Ta2PbSiGe4 (P-42m), +1% biaxial strain in the (001) plane by PBE → lattice strain perpendicular to the (001) planes -1.356 %
HfSiSe (P4/nmm), (001) plane strained biaxially by -1% by PBEsol → lattice strain perpendicular to the (001) planes 1.013 %
kesterite Cu2NiSnS4, (001) plane strained biaxially by -0.75% by PBEsol → lattice strain perpendicular to the (001) planes 1.051 %
Sr2MgWO6 (I4/m), (001) plane strained biaxially by -2.4% by PBE → lattice strain perpendicular to the (001) planes 2.090 %
MnFePd3Ni3 (P4mm), (001) plane strained biaxially by -1% by PBEsol → lattice strain perpendicular to the (001) planes 1.221 %
Ba4PbTi5O15 (P4/mmm), (001) plane strained biaxially by +1.5% by PBE → lattice strain perpendicular to the (001) planes -1.059 %
CdZnC4N4S4 (I-4), +2.4% biaxial strain in the (001) plane by PBEsol → lattice strain perpendicular to the (001) planes -4.340 %
Sr2TiRuO6 (P4/mmm), (001) plane strained biaxially by -0.75% by PBEsol → lattice strain perpendicular to the (001) planes 0.458 %
MgCd2ZnSe4 (I-4), +2.4% biaxial strain in the (001) plane by PBE → lattice strain perpendicular to the (001) planes -3.185 %
CuAu-type InGaP2, (001) plane strained biaxially by -2% by PBE → lattice strain perpendicular to the (001) planes 1.851 %
Mn2GaAl2Ge (P4mm), (001) plane strained biaxially by -1.6% by PBE → lattice strain perpendicular to the (001) planes 0.822 %
EuRu2GaAs (I4mm), (001) plane strained biaxially by +0.75% by PBE → lattice strain perpendicular to the (001) planes -0.761 %
HfTi3N4 (P4/mmm), (001) plane strained biaxially by -0.5% by PBE → lattice strain perpendicular to the (001) planes 0.218 %
La2Co2AlAs (P4mm), +1% biaxial strain in the (001) plane by PBE → lattice strain perpendicular to the (001) planes -1.104 %
InGa2Al5N8 (P-42m), (001) plane strained biaxially by -0.5% by PBE → lattice strain perpendicular to the (001) planes 0.548 %
MgRuSn4 (I4/mcm), (001) plane strained biaxially by -2.4% by PBE → lattice strain perpendicular to the (001) planes 1.459 %
CuAl2-type Zr2Ni, (001) plane strained biaxially by -0.8% by PBE → lattice strain perpendicular to the (001) planes 0.932 %
MoGeSi (P4/mmm), (001) plane strained biaxially by +1.5% by PBEsol → lattice strain perpendicular to the (001) planes -0.587 %
Ba4Hf3ZrO10S2 (P4mm), -1% biaxial strain in the (001) plane by PBE → lattice strain perpendicular to the (001) planes 0.792 %
HfZrSi2O8 (I-4m2), (001) plane strained biaxially by +1.5% by PBEsol → lattice strain perpendicular to the (001) planes -0.875 %
SnSi2CGe2 (I-4m2), +1.6% biaxial strain in the (001) plane by PBEsol → lattice strain perpendicular to the (001) planes -1.794 %
RuO2 (P4_2/mnm), (001) plane strained biaxially by +2.4% by PBEsol → lattice strain perpendicular to the (001) planes -1.901 %
SnSi4C5 (I-4m2), (001) plane strained biaxially by +1.5% by PBE → lattice strain perpendicular to the (001) planes -1.092 %
Ca2CrO4 (I4/mmm), (001) plane strained biaxially by -1.5% by PBE → lattice strain perpendicular to the (001) planes 1.021 %
TiMoN (I41md), -0.8% biaxial strain in the (001) plane by PBE → lattice strain perpendicular to the (001) planes 1.501 %
GdRu4Ga8 (I4/mmm), (001) plane strained biaxially by +3% by PBEsol → lattice strain perpendicular to the (001) planes -3.687 %
PtNi3Al4 (P4/mmm), (001) plane strained biaxially by +2.4% by PBE → lattice strain perpendicular to the (001) planes -3.787 %
Ir2RhNiAl4 (P4mm), (001) plane strained biaxially by +0.75% by PBE → lattice strain perpendicular to the (001) planes -1.159 %
Fe3Co2Mn (P4/mmm), (001) plane strained biaxially by -1% by PBE → lattice strain perpendicular to the (001) planes 1.170 %
Pt5HgP (P4/mmm), (001) plane strained biaxially by +2.4% by PBE → lattice strain perpendicular to the (001) planes -2.526 %
MnZnTe2 (P-4m2), (001) plane strained biaxially by +1.5% by PBEsol → lattice strain perpendicular to the (001) planes -1.891 %
BaTiGe (P4/nmm), (001) plane strained biaxially by +1.6% by r²SCAN → lattice strain perpendicular to the (001) planes -0.983 %